HSE06 gives S on Si's site next to S on Si's site in diamond cubic Si in Fd-3m (charge +1, spin 1/2, about D3d symmetry, nucleus: Si with 4 Si at 2.35 to 2.36 Å, 4.51 Å from the atom with the most spin, mean of 6 alike) (remark: probably depends on the cell's size; sensitive to the k-mesh) a spin-up minus spin-down electron count in the atom's Voronoi cell of 0.002 electrons and a s-orbital spin population in the atom's PAW sphere of 0.001 electrons. r²SCAN+rVV10 predicts that one H2 molecule in a-In2O3 (at one cell's bottleneck, in a ring of 4 In and 4 O atoms, centred 1.42 Å from the nearest atom of the undisturbed glass, closest contact H to O 1.79 Å, at the transition state) (remark: a learned potential made the glass; for the intact gas, which may also react with the glass) has a sum of the net Bader charges of the molecule's atoms of -0.04 e, an intramolecular bond length of 0.759 Å, a largest single-atom displacement of the glass network of 0.68 Å and a deformation energy of the glass of 0.71 eV. BEEF-vdW on rev-vdW-DF2 geometries gives an ordered monolayer of the sulfonic acid C12H26O3S (R-SO3H → RSO3* + H*, R = dodecyl, H* on a surface anion) on bare monoclinic ZrO2(001) substrate (1-molecule cell, 3.73 molecules/nm²) (remark: not checked against measurements; the surface may rebuild to a lower form) a per-molecule reaction energy ΔEr (from the uncoated surface and gaseous reactant, ΔEr < 0 favorable) of -2.81 eV. r2SCAN gives dissolved Si in Ni2Al3 in #164 (chemical potentials bounded by the elemental phases or spontaneous vacancy formation, competing compounds not considered) (remark: this method missed its lab check) an activation energy for Al-vacancy-mediated diffusion at equilibrium under Ni-rich conditions, referenced to the most stable site of 3.17 eV and an Al-rich equilibrium activation enthalpy of diffusion via V_Al, with its most stable site as the zero of energy of 4.23 eV. PBEsol ΔSCF on r²SCAN+rVV10 geometries gives a C atom (in C4H12NSi; bonded to 3 H and C; one of 2 alike) of the adsorbed product of the step Ge-H* + SiH2(NEt2)2 → Ge-SiH2(NEt2)* + HNEt2 on Ge(100)-(2×1) with two H atoms per dimer, one at each end (at a coverage of 0.78/nm²) (remark: its lab check passed, but had no case like this; the product may have lower forms) a C 1s core-level binding energy (CLBE, from the surface's pre-adsorption vacuum level, aligned to one measured peak) of 289.49 eV. r²SCAN+rVV10 gives Mg_1 on clean GaN(10-10) (remark: a lower site may have been missed) a nearest N neighbor distance in the transition-state geometry of the most favorable hop of 2.21 Å, an adatom height at the transition state of the easiest hop, relative to the clean surface's outermost atom of 1.38 Å, a net Bader charge at the saddle point of the lowest-energy hopping path of 1.21 e and an abs(μ_spin) on the adatom (Hirshfeld, easiest-hop saddle) of 0.00 μ_B. r2SCAN gives an O atom (bonded to 3 In and 1 Ga; to 2 In and 1 Ga without the defect; 3.21 Å from the defect) at an O vacancy with one H 3.7 Å away (charge -1; as H on metal; the missing O was bonded to 2 In and 1 Ga; the metals nearest to the vacant site are In at 2.0 Å, In at 2.0 Å, In at 3.4 Å, In at 3.4 Å and In at 3.5 Å) in amorphous indium-gallium oxide (3:1 In:Ga) (remark: not checked against measurements; a learned potential made the glass; metals trap two of the electrons, and in HSE06 such forms are almost never as stable as charge +1; without the cell's charged background, about 0.2 eV higher per unit of positive charge; with the core hole its sign may differ) an initial-state oxygen 1s core-electron binding energy minus its mean value in the film without defects of 0.16 eV and an initial-state O 1s core-level binding energy shift relative to the same atom in the defect-free structure of 0.13 eV. r²SCAN with a full core hole predicts that the O atom (of those within 4 Å) whose 1s level changes most at an O vacancy (charge 0) in amorphous In-Ga oxide (In:Ga = 1:2) (remark: such values missed their lab check; a learned potential made the glass; some sites may ionize in a larger cell; some sites include a lasting rearrangement of the glass) has an O K-edge absorption onset averaged over the 3 sites bonded to 2 In and 2 Ga (0.25 Mb threshold, 1 eV broadening, calibrated to the measured ZnO peak) of 531.71 eV, an O K-edge absorption onset averaged over the 14 sites bonded to 1 In and 2 Ga (0.25 Mb threshold, 1 eV broadening, calibrated to the measured ZnO peak) of 532.21 eV, a center of gravity of the O K-edge absorption from 528 to 548 eV (mean of 33 sites, 1 eV broadening, energy scale calibrated to the measured ZnO peak) of 538.65 eV, a lowest O K-edge XAS centroid among 33 sites (528–548 eV window, 1 eV broadening, aligned to the experimental peak of ZnO) of 538.18 eV, an O K-edge absorption centroid (528–548 eV, 1 eV broadening, calibrated to the measured ZnO peak, maximum over 33 sites) of 539.16 eV and an O K-edge NEXAFS centroid variability between sites (1 SD, n = 33) of 0.29 eV.